First-principles data

formula; space group; system; theory; remark; result
iPr-dad adsorbed on Co/Si-terminated CoSi2(110); -; iPr-dad: 1,4-diisopropyl-1,4-diazabutadiene; r2SCAN+rVV10//rev-vdW-DF2; the same calculation in rev-vdW-DF2 missed its lab check; "adsorption energy E_ads (negative = bound) -3.12 eV; ΔE_form with CH₄, NH₃ and H₂ gases as the energy reference 6.28 eV"
unsupported (011) nanosheet comprising 8 cationic layers of orthorhombic Pca21-HfO₂; -; polar axis c, 1×2 cell, with 1 × (F⁻ added on the positive face and O replaced by F on the negative face) per 74 Å² cell; one-shot HSE06 on r2SCAN+rVV10 orbitals and geometries; "not checked against measurements; includes the effect of the field from its faces' net charge"; "surface excess energy per unit area, averaged over the top and bottom surfaces and referenced to the crystal and free HF and H₂O at 0 K 1.225 J m⁻²; relative energy (references: monoclinic P21/c bulk, free HF and free H₂O, 0 K) 426.9 meV per cation"
free-standing (1̄01) slab of monoclinic (P21/c) Hf₀.₅Zr₀.₅O₂ with 7 cation layers; -; Hf and Zr in alternate planes, bare; r2SCAN+rVV10; "not checked against measurements; the k-mesh can miss a band edge"; E_vac − E_CBM(bulk) averaged over both faces 2.44 eV
α-cristobalite SiO2(101) with 4.9 single silanols per nm²; -; "reaction Al-O-H* + Hf(NMe2)4 → Al-O-Hf(NMe2)3* + HNMe2 (next cycle's ligand exchange; following O-H* + AlMe3 → O-AlMe2* + CH4 and then O-AlMe2* + H2O → O-AlMe(OH)* + CH4 and then O-AlMe(OH)* + H2O → O-Al(OH)2* + CH4; the grafted Al is bonded to one O and one OH of the surface), 1.63 nm² cell"; rev-vdW-DF2//r2SCAN+rVV10; "not checked against measurements; other bonds change too"; "overall reaction energy, from separated reactants to separated products -0.57 eV; energy change from separated reactants to products still adsorbed on the surface -2.06 eV; desorption energy of the gas-phase product 1.49 eV"
w-AlN; -; Wᵢ defect, neutral, 1e20 defects/cm³, averaged over directions; PBEsol (partly with r2SCAN force constants) + T-matrix and Boltzmann transport; "the same calculation in r2SCAN missed its lab check; from a small supercell, whose images affect the defect strongly"; "lattice thermal conductivity κL at 200 K 93.4 W/(m·K); lattice thermal conductivity κL at 400 K 64.1 W/(m·K); lattice thermal conductivity κL at 600 K 50.7 W/(m·K)"
Si(111) with one F on each top Si atom; -; etch step (*Si)3Si• + SF4(g) → (*Si)3SiF + SF3(g) (the dangling bond taking F from SF4), 1.15 nm² cell; HSE06-D3(BJ)//r2SCAN+rVV10; "this method missed its lab check on barriers; semilocal DFT tends to lower or remove radicals' barriers"; "barrier height measured from the adsorbed state 0.26 eV; TS energy relative to separated reactants -0.04 eV; backward barrier from the adsorbed product state 1.66 eV; maximum energy climb along the path through desorption, from any state to a later one 0.26 eV"
HfO₂/SiO₂ on a (001)-oriented silicon substrate; -; "O atom (bonded to 2 Si at 1.62 Å with an angle of 147°; 3.4 Å from the defect's centre; 2.5 Å into the amorphous SiO2 from the Si/SiO2 interface at the channel's upper face) at a Si dangling bond (backed by two Si and one O) with added CH3 (charge 0; 0.2 Å into the amorphous SiO2 from the Si/SiO2 interface at the channel's upper face) in a stack"; r2SCAN ΔSCF on HSE06 geometries; "atoms' shifts narrowly missed their lab check; one small model of the interface"; O 1s binding energy shift with respect to the same atom without the defect 0.00 eV
neutral loss of OH on electron ionization of gaseous GeCl₂(OH)₂ (products: GeCl₂(OH)⁺ + OH + 2 e⁻); -; -; CCSD(T)//ωB97X-D3(BJ); not checked against measurements; reaction threshold energy from thermochemistry at 0 K 12.57 eV
atomic Si(ads) on the Si/Zr-terminated (111) plane of CrB-type ZrSi; -; ideal cut, lowest-energy termination; RPBE; not checked against measurements; effective energy of formation at 300 °C with respect to the bulk stoichiometric crystal 0.39 eV
the gas-phase dissociative electron attachment e⁻ + MgH(NHMe) → MgH⁻ + NHMe; -; -; PBE0-D3(BJ)//ωB97X-D3(BJ); not checked against measurements; reaction threshold energy from thermochemistry at 0 K 2.19 eV
Si2 Ta1; P6₂22; randomly distributed Ta vacancies, 3.2 per 100 lattice sites, or 10% of the Ta sites, atoms at rest, averaged over directions; r2SCAN + Kubo-Greenwood on PBEsol geometries; not checked against measurements; "residual resistivity ρ0 141 micro-ohm cm; specific residual resistivity of the defects ρ0/c 44 μΩ cm per % of sites"
tetragonal (P4mm) PbTiO₃(001) sandwiched between short-circuited Pt(001) electrodes; -; 17 cation planes thick, ending in PbO, fcc Pt strained to fit the film, single domain, with Ba in place of all the outermost cations at its top interface; LDA on r2SCAN+rVV10 geometries; "not checked against measurements; carriers spilled into the film in r2SCAN+rVV10, so barriers and fields reflect a pinned band edge, not the interface; an interface reacted"; change in mean electron barrier of both interfaces on polarization reversal (Pup − P_down) -0.58 eV